Crystal & Symmetry & Theory & Result \\
\hline
Ge2 Pb1 S1 Se2 & Imm2, No. 44 & r²SCAN & mean electron mass 0.18 electron masses \\
Cu5 Fe1 Zr6 & Immm, No. 71 & GGA-PBEsol & density of states within about 0.4 eV of the Fermi level 0.919 states/eV per atom \\